Task: estimate the LAK on r²SCAN geometries result for an In atom (neighbours O at 2.05, 2.14, 2.39 and 2.49 Å; nearest metal Ga at 3.24 Å; 2.65 Å from the defect) with the most spin in its sphere at an O vacancy holding one H (charge 0; as H on metal; the missing O was bonded to 2 In and 1 Ga; nearest metals Ga at 1.8 Å, In at 2.3 Å, In at 2.6 Å, In at 3.7 Å and In at 3.7 Å) in amorphous indium gallium oxide with an atomic In:Ga ratio of 1:1 (remark: a learned potential made the glass; it may ionize in a larger cell; this form is never the stable one in HSE06).
Answer: atomic s spin population ρs in the PAW sphere 0.243 electrons, p component of the local spin magnetization in the PAW sphere 0.065 electrons and l = 2 spin population in the atom's PAW augmentation sphere -0.006 electrons

Task: estimate the LAK on r²SCAN geometries result for an In atom (neighbours O at 2.10, 2.18, 2.21 and 2.21 Å; nearest metal In at 3.06 Å; 1.88 Å from the defect) with the most spin in its sphere at an O vacancy holding one H (charge 0; as H on metal; the missing O was bonded to 3 In; nearest metals In at 1.9 Å, In at 2.1 Å, In at 2.5 Å, Zn at 2.6 Å and In at 3.6 Å) in amorphous 3:1:1 indium-gallium-zinc oxide (remark: a learned potential made the glass; this form is never the stable one in HSE06).
Answer: atomic s spin population ρs in the PAW sphere 0.088 electrons, p component of the local spin magnetization in the PAW sphere 0.089 electrons and l = 2 spin population in the atom's PAW augmentation sphere 0.003 electrons

Q: What does LAK on r²SCAN geometries give for a Zn atom (neighbours O at 1.90, 1.98 and 1.99 Å; nearest metal Zn at 2.91 Å; 1.93 Å from the defect) with the most spin in its sphere at an O vacancy (charge +1; the missing O was bonded to 1 Ga and 2 Zn; nearest metals Ga at 1.6 Å, Zn at 1.9 Å, Zn at 1.9 Å, Zn at 3.4 Å and Zn at 3.5 Å) in amorphous gallium zinc oxide with an atomic Ga:Zn ratio of 1:1 (remark: a learned potential made the glass; this form is never the stable one in HSE06)?
A: The atomic s spin population ρs in the PAW sphere is 0.055 electrons, the p component of the local spin magnetization in the PAW sphere is 0.054 electrons and the l = 2 spin population in the atom's PAW augmentation sphere is 0.004 electrons.

Q: What does HSE06 on r²SCAN geometries give for a Zn atom (neighbours O at 1.86, 1.91 and 1.92 Å; nearest metal Zn at 2.98 Å; 2.32 Å from the defect) at an O vacancy (charge +1; the missing O was bonded to 1 In, 1 Ga and 2 Zn; nearest metals Ga at 1.9 Å, Zn at 2.0 Å, Zn at 2.3 Å, In at 2.8 Å and Ga at 3.5 Å) in amorphous 1:3:6 indium-gallium-zinc oxide (remark: a learned potential made the glass; this form is never the stable one in HSE06)?
A: The atomic s spin population ρs in the PAW sphere is -0.001 electrons, the p component of the local spin magnetization in the PAW sphere is 0.003 electrons and the l = 2 spin population in the atom's PAW augmentation sphere is 0.007 electrons.

Task: estimate the HSE06 on r²SCAN geometries result for an O atom (neighbours Ga at 1.87 Å (which has 4 O), Ga at 1.95 Å (6 O), Zn at 2.06 Å (4 O), Zn at 2.08 Å (4 O); 3.28 Å from the defect) at an O vacancy (charge +1; the missing O was bonded to 2 Ga and 1 Zn; nearest metals Zn at 1.8 Å, Ga at 1.9 Å, Ga at 2.3 Å, Zn at 2.8 Å and Ga at 3.4 Å) in amorphous gallium zinc oxide with an atomic Ga:Zn ratio of 1:2 (remark: a learned potential made the glass; it may ionize in a larger cell; this form is never the stable one in HSE06).
Answer: atomic s spin population ρs in the PAW sphere 0.005 electrons and p component of the local spin magnetization in the PAW sphere 0.031 electrons

Q: What does HSE06 on r²SCAN geometries give for an H atom (neighbours Zn at 1.78 Å (which has 4 O), Zn at 1.80 Å (4 O); nearest O at 2.46 and 2.51 Å) with the most spin in its sphere at interstitial H (charge 0; as H on metal; nearest metals Zn at 1.8 Å, Zn at 1.8 Å, Zn at 2.5 Å, Zn at 2.6 Å and Ga at 2.8 Å) in reduced-density amorphous InGaZnO4 (ρ = 5.53 g cm⁻³) (remark: a learned potential made the glass; the structure isn't a minimum in HSE06; this form is never the stable one in HSE06)?
A: The atomic s spin population ρs in the PAW sphere is 0.233 electrons.

Q: What does HSE06 on r²SCAN geometries give for an O atom (neighbours Ga at 1.84 Å (which has 3 O), Ga at 1.94 Å (5 O), Ga at 2.04 Å (5 O); 3.88 Å from the defect) at an O vacancy holding one H (charge 0; as H on metal; the missing O was bonded to 3 In and 1 Ga; nearest metals Ga at 1.8 Å, In at 2.2 Å, In at 2.4 Å, In at 2.8 Å and Ga at 3.0 Å) in amorphous indium gallium oxide with an atomic In:Ga ratio of 1:2 (remark: a learned potential made the glass; this form is never the stable one in HSE06)?
A: The atomic s spin population ρs in the PAW sphere is 0.008 electrons and the p component of the local spin magnetization in the PAW sphere is 0.079 electrons.

Task: estimate the LAK on r²SCAN geometries result for an O atom (neighbours Zn at 1.93 Å (which has 4 O), Zn at 1.95 Å (4 O), Zn at 1.96 Å (3 O), In at 2.29 Å (6 O); 3.34 Å from the defect) at an O vacancy (charge +1; the missing O was bonded to 1 In and 2 Zn; nearest metals Zn at 1.7 Å, Zn at 1.9 Å, In at 2.4 Å, In at 3.4 Å and Zn at 3.6 Å) in amorphous indium zinc oxide with an atomic In:Zn ratio of 1:1 (remark: a learned potential made the glass; it may ionize in a larger cell; this form is never the stable one in HSE06).
Answer: atomic s spin population ρs in the PAW sphere 0.004 electrons and p component of the local spin magnetization in the PAW sphere 0.051 electrons

Task: estimate the r²SCAN result for an O atom (neighbours In at 2.05 Å (which has 4 O), In at 2.13 Å (6 O), In at 2.16 Å (5 O); 2.76 Å from the defect) at an O vacancy (charge +1; the missing O was bonded to 2 In and 1 Ga; nearest metals In at 1.9 Å, In at 2.1 Å, Ga at 2.3 Å, In at 3.3 Å and In at 3.7 Å) in amorphous In-Ga-Zn oxide (In:Ga:Zn = 3:1:2) (remark: a learned potential made the glass; it may ionize in a larger cell; this form is never the stable one in HSE06).
Answer: atomic s spin population ρs in the PAW sphere 0.005 electrons and p component of the local spin magnetization in the PAW sphere 0.053 electrons

Task: estimate the HSE06 on r²SCAN geometries result for an O atom (neighbours Ga at 1.81 Å (which has 3 O), Zn at 1.94 Å (4 O), Zn at 1.96 Å (4 O); 3.23 Å from the defect) at an O vacancy (charge +1; the missing O was bonded to 1 In, 1 Ga and 2 Zn; nearest metals Ga at 1.9 Å, Zn at 1.9 Å, In at 2.1 Å, Zn at 2.4 Å and In at 3.3 Å) in amorphous In-Ga-Zn oxide (In:Ga:Zn = 1:1:2) (remark: a learned potential made the glass; it may ionize in a larger cell; this form is never the stable one in HSE06).
Answer: atomic s spin population ρs in the PAW sphere 0.003 electrons and p component of the local spin magnetization in the PAW sphere 0.060 electrons

Task: estimate the HSE06 on r²SCAN geometries result for an H atom (neighbours Zn at 1.75 Å (which has 4 O); nearest O at 2.31 and 2.40 Å) with the most spin in its sphere at interstitial H (charge 0; as H on metal; nearest metals Zn at 1.7 Å, Ga at 2.8 Å, Ga at 2.8 Å, Zn at 3.0 Å and Zn at 3.1 Å) in amorphous 1:3:2 indium-gallium-zinc oxide (remark: a learned potential made the glass; the structure isn't a minimum in HSE06; this form is never the stable one in HSE06).
Answer: atomic s spin population ρs in the PAW sphere 0.288 electrons

Q: What does LAK on r²SCAN geometries give for an H atom (neighbours Ga at 1.79 Å (which has 4 O); nearest O at 1.94 and 2.21 Å) at interstitial H (charge 0; as H on metal; nearest metals Ga at 1.8 Å, Ga at 2.5 Å, Ga at 2.5 Å, Ga at 2.8 Å and Ga at 3.0 Å) in a-Ga2O3 (remark: a learned potential made the glass; this form is never the stable one in HSE06)?
A: The atomic s spin population ρs in the PAW sphere is 0.246 electrons.

Task: estimate the LAK on r²SCAN geometries result for a Zn atom (neighbours O at 1.89, 2.00, 2.01 and 2.05 Å; nearest metal Zn at 2.82 Å; 2.89 Å from the defect) at interstitial H (charge 0; as H on metal; nearest metals Zn at 1.8 Å, Zn at 1.8 Å, Zn at 2.7 Å, Zn at 2.9 Å and Zn at 2.9 Å) in amorphous gallium zinc oxide with an atomic Ga:Zn ratio of 1:5 (remark: a learned potential made the glass; this form is never the stable one in HSE06).
Answer: atomic s spin population ρs in the PAW sphere -0.001 electrons, p component of the local spin magnetization in the PAW sphere -0.001 electrons and l = 2 spin population in the atom's PAW augmentation sphere 0.002 electrons

Q: What does LAK on r²SCAN geometries give for an In atom (neighbours O at 2.09, 2.10, 2.12, 2.16 and 2.20 Å; nearest metal Zn at 3.01 Å; 4.8 Å from the defect) at an O vacancy (charge +1; the missing O was bonded to 2 Ga and 1 Zn; nearest metals Ga at 1.6 Å, Ga at 1.9 Å, Zn at 2.1 Å, Zn at 3.0 Å and In at 3.2 Å) in amorphous 2:1:2 indium-gallium-zinc oxide (remark: a learned potential made the glass; this form is never the stable one in HSE06)?
A: The atomic s spin population ρs in the PAW sphere is 0.002 electrons, the p component of the local spin magnetization in the PAW sphere is 0.002 electrons and the l = 2 spin population in the atom's PAW augmentation sphere is 0.001 electrons.

Task: estimate the HSE06 on r²SCAN geometries result for a Zn atom (neighbours O at 1.87, 1.98, 1.98 and 2.06 Å; nearest metal Zn at 2.60 Å; 4.36 Å from the defect) at interstitial H (charge 0; as H on metal; nearest metals Zn at 1.7 Å, Zn at 1.8 Å, Zn at 2.1 Å, Zn at 3.5 Å and Ga at 3.5 Å) in amorphous In-Ga-Zn oxide (In:Ga:Zn = 2:1:3) (remark: a learned potential made the glass; the structure isn't a minimum in HSE06; this form is never the stable one in HSE06).
Answer: atomic s spin population ρs in the PAW sphere -0.007 electrons, p component of the local spin magnetization in the PAW sphere -0.002 electrons and l = 2 spin population in the atom's PAW augmentation sphere 0.025 electrons

Task: estimate the r²SCAN result for an In atom (neighbours O at 2.03, 2.13, 2.13 and 2.22 Å; nearest metal Ga at 2.93 Å; 2.25 Å from the defect) at an O vacancy (charge +1; the missing O was bonded to 2 In and 1 Ga; nearest metals Ga at 1.9 Å, In at 2.2 Å, In at 2.3 Å, Zn at 2.9 Å and In at 3.7 Å) in amorphous 1:2:1 indium-gallium-zinc oxide (remark: a learned potential made the glass; this form is never the stable one in HSE06).
Answer: atomic s spin population ρs in the PAW sphere 0.017 electrons, p component of the local spin magnetization in the PAW sphere 0.016 electrons and l = 2 spin population in the atom's PAW augmentation sphere 0.005 electrons

Q: What does HSE06 on r²SCAN geometries give for a Ga atom (neighbours O at 1.86, 1.86, 1.88 and 1.89 Å; nearest metal Ga at 2.94 Å; 4.07 Å from the defect) at an O vacancy holding two H (charge +1; as one H on metal and a hydroxyl; the missing O was bonded to 3 Ga; nearest metals Ga at 1.8 Å, Ga at 1.9 Å, Ga at 2.3 Å, Zn at 2.8 Å and Ga at 3.0 Å) in amorphous gallium zinc oxide with an atomic Ga:Zn ratio of 5:1 (remark: a learned potential made the glass; this form is never the stable one in HSE06)?
A: The atomic s spin population ρs in the PAW sphere is 0.002 electrons, the p component of the local spin magnetization in the PAW sphere is 0.000 electrons and the l = 2 spin population in the atom's PAW augmentation sphere is 0.000 electrons.

Q: What does r²SCAN give for a Zn atom (neighbours O at 1.96, 1.96, 2.14, 2.25 and 2.45 Å; H at 2.00 Å; nearest metal Zn at 2.74 Å; 2.0 Å from the defect) at interstitial H (charge 0; as H on metal; nearest metals Zn at 1.7 Å, Zn at 2.0 Å, Zn at 2.2 Å, Zn at 2.7 Å and Zn at 2.8 Å) in amorphous indium zinc oxide with an atomic In:Zn ratio of 1:3 (remark: a learned potential made the glass; the structure isn't a minimum in HSE06; this form is never the stable one in HSE06)?
A: The atomic s spin population ρs in the PAW sphere is -0.006 electrons, the p component of the local spin magnetization in the PAW sphere is -0.001 electrons and the l = 2 spin population in the atom's PAW augmentation sphere is 0.015 electrons.

Task: estimate the LAK on r²SCAN geometries result for an In atom (neighbours O at 2.06, 2.17, 2.18 and 2.31 Å; nearest metal Zn at 3.01 Å; 2.12 Å from the defect) with the most spin in its sphere at an O vacancy (charge +1; the missing O was bonded to 3 In and 1 Zn; nearest metals Zn at 2.0 Å, In at 2.1 Å, In at 2.5 Å, In at 3.0 Å and Zn at 3.6 Å) in amorphous In-Ga-Zn oxide (In:Ga:Zn = 4:2:3) (remark: a learned potential made the glass; it may ionize in a larger cell; this form is never the stable one in HSE06).
Answer: atomic s spin population ρs in the PAW sphere 0.083 electrons, p component of the local spin magnetization in the PAW sphere 0.048 electrons and l = 2 spin population in the atom's PAW augmentation sphere 0.007 electrons

Task: estimate the HSE06 on r²SCAN geometries result for a Zn atom (neighbours O at 1.86 and 1.89 Å; nearest metal In at 3.01 Å; 1.89 Å from the defect) at an O vacancy (charge +1; the missing O was bonded to 1 In and 3 Zn; nearest metals Zn at 1.9 Å, Zn at 2.5 Å, In at 2.5 Å, Zn at 2.7 Å and Zn at 3.0 Å) in amorphous indium zinc oxide with an atomic In:Zn ratio of 1:2 (remark: a learned potential made the glass; this form is never the stable one in HSE06).
Answer: atomic s spin population ρs in the PAW sphere 0.059 electrons, p component of the local spin magnetization in the PAW sphere 0.050 electrons and l = 2 spin population in the atom's PAW augmentation sphere 0.008 electrons

Q: What does r²SCAN give for a Zn atom (neighbours O at 1.90, 1.95 and 2.04 Å; H at 1.79 Å; nearest metal Zn at 2.80 Å; 1.79 Å from the defect) at interstitial H (charge 0; as H on metal; nearest metals Zn at 1.7 Å, Zn at 1.8 Å, Zn at 2.1 Å, Ga at 3.3 Å and Ga at 3.5 Å) in amorphous Ga-Zn oxide (Ga:Zn = 2:1) (remark: a learned potential made the glass; this form is never the stable one in HSE06)?
A: The atomic s spin population ρs in the PAW sphere is -0.005 electrons, the p component of the local spin magnetization in the PAW sphere is 0.005 electrons and the l = 2 spin population in the atom's PAW augmentation sphere is 0.030 electrons.

Task: estimate the HSE06 on r²SCAN geometries result for a Zn atom (neighbours O at 1.97, 2.02, 2.02 and 2.22 Å; H at 1.67 Å; nearest metal Zn at 2.86 Å; 1.67 Å from the defect) at interstitial H (charge 0; as H on metal; nearest metals Zn at 1.7 Å, Zn at 1.7 Å, Zn at 2.6 Å, Zn at 2.8 Å and Zn at 2.9 Å) in amorphous indium zinc oxide with an atomic In:Zn ratio of 1:5 (remark: a learned potential made the glass; this form is never the stable one in HSE06).
Answer: atomic s spin population ρs in the PAW sphere -0.009 electrons, p component of the local spin magnetization in the PAW sphere 0.009 electrons and l = 2 spin population in the atom's PAW augmentation sphere 0.072 electrons

Task: estimate the HSE06 on r²SCAN geometries result for an H atom (neighbours Ga at 1.57 Å (which has 3 O), Zn at 1.66 Å (4 O); nearest O at 2.24 and 2.65 Å) at an O vacancy holding one H (charge 0; as H on metal; the missing O was bonded to 1 In, 2 Ga and 1 Zn; nearest metals Ga at 1.8 Å, Zn at 2.1 Å, In at 2.3 Å, Ga at 2.5 Å and Ga at 3.5 Å) in amorphous 1:4:1 indium-gallium-zinc oxide (remark: a learned potential made the glass; it may ionize in a larger cell; this form is never the stable one in HSE06).
Answer: atomic s spin population ρs in the PAW sphere 0.002 electrons

Q: What does HSE06 on r²SCAN geometries give for an In atom (neighbours O at 2.08, 2.08, 2.18, 2.18 and 2.55 Å; nearest metal Zn at 3.18 Å; 4.01 Å from the defect) at an O vacancy (charge +1; the missing O was bonded to 3 In and 1 Ga; nearest metals In at 1.9 Å, In at 2.0 Å, Ga at 2.4 Å, In at 2.8 Å and Zn at 3.3 Å) in amorphous 2:1:1 indium-gallium-zinc oxide (remark: a learned potential made the glass; it may ionize in a larger cell; this form is never the stable one in HSE06)?
A: The atomic s spin population ρs in the PAW sphere is 0.003 electrons, the p component of the local spin magnetization in the PAW sphere is 0.001 electrons and the l = 2 spin population in the atom's PAW augmentation sphere is 0.000 electrons.